Simulation summary

constrained RPA (on r²SCAN's bands without spin) run on monoclinic Ra3RuO6 (space group C2/m) finished: constrained-RPA Hund's rule coupling in the frontier d manifold = 0.19 eV, interionic electron-transfer cost normalised to the hopping-induced spread of the orbitals = 3.16, U/W for the frontier d manifold in the constrained random-phase approximation = 2.98, cRPA Hubbard U for the frontier d bands = 2.5 eV